- β-Si3N4 (0001) surface without adsorbates, surface Si atom (bonded to 3 N, and to C of the adsorbate; 0.3 Å below the adsorbate-free surface's top heavy atom) beside intact adsorbed acetylacetone (enol), surface coverage 0.67 nm⁻²: r2SCAN+rVV10 (remark: the surface is metastable, as it has a lower form; at best metastable, as a reacted form is lower) minimum Si–N bond length 1.63 Å, d_max(Si–N) 1.83 Å, silicon–carbon bond distance to the adsorbate 2.00 Å